According to DFT-r2SCAN, the (0 1 0) surface plane of lanthanum tin silicide La6Sn2Si in Amm2, orthorhombic (top layer La, then Sn) has a WF of 2.92 eV.